Within GGA-PBEsol, a (11-20)-oriented hexagonal close-packed tin surface (thickness t = 6.7 Å) is found to have an electron work function of 4.07 eV. In the lab, Sn (I41/amd) shows a work function of 4.35 eV.